{"formula": "WMoO6", "sg": "P4mm", "case": "N substituting for O (next to 1 W), 4.17% N", "xc": "GGA-PBEsol", "a [Å]": 5.314, "c-axis lattice parameter [Å]": 3.963, "average distance from the dopant site to its nearest neighbor [Å]": 1.803, "relative variation of the volume per atom [%]": 0.365}